First-principles data

* Li$_2$BeSnTe$_4$ (I-4, #82): r²SCAN+rVV10 E$_{form}$ -0.62 eV per atom
* Li$_2$NiIr$_2$Zn (Amm2, #38), (001) slab, spin-paired calculation: DFT-r2SCAN γ$_{surf}$ 1.44 J/m^2
* Cs2Ni2Mo3O12 (P213): r²SCAN+U G-modulus 32 GPa, Young's modulus of elasticity 79 GPa
* Sr$_2$Te$_5$Cl$_2$ (Cmcm, #63), wavelength: 633, thickness: 10: r²SCAN, for the best-conducting or the mean polarisation lowest plasmon energy for the electric field along the most conductive direction or averaged over directions 4.05 eV
* ThCr2Si2-type Ni₂SmAs₂: r²SCAN+rVV10 largest principal value of ω$_p$ 4.89 eV, plasma frequency ratio (largest/intermediate) 1.2
* half-Heusler HfCoSb, (110) slab, spin-paired calculation: DFT-r2SCAN ionization potential 4.11 eV
* W$_3$N (R-3c, #167): DFT-r2SCAN bulk elastic modulus 349 GPa
* HgS (Pnma), temperature: 900, bands: hse06, carriers: electrons, doping: 19: AMSET without the carriers' screening of phonons (r²SCAN's bands fitted to HSE06's, with spin-orbit coupling) μ$_n$ at 900 K from AMSET 9 cm²/(V s), electron drift mobility along the second-best axis at T = 900 K from AMSET 11 cm²/(V s), fraction of electron scattering due to polar phonons in the pure crystal at 900 K 94 %, inverse electron lifetime due to polar phonons in the impurity-free crystal at 900 K 446.2 per ps, AMSET carrier mobility at an n-type doping level of 10¹⁹ cm⁻³ and T = 900 K 9 cm²/(V s), electron conductivity σ$_n$ at 900 K (10¹⁹ electrons/cm³, AMSET) 14 S/cm
* Ga$_4$SiO$_8$ (C2/m, #12): DFT-r2SCAN D$_{calc}$ 5.32 g cm⁻³, energy relative to the most stable decomposition products 65 meV per atom, cohesive energy (E$_{coh}$) 5.22 eV per atom
* Pb$_2$MgMoO$_6$ (Pnma, #62): r²SCAN+U D$_{calc}$ 8.01 g cm⁻³, energy relative to the most stable decomposition products 34 meV per atom
* PrNiGe (Pnma, #62): DFT-r2SCAN bulk elastic modulus 70 GPa
* Ni3Pt7 (C2/m), (510) surface: DFT-r2SCAN work function φ 5.29 eV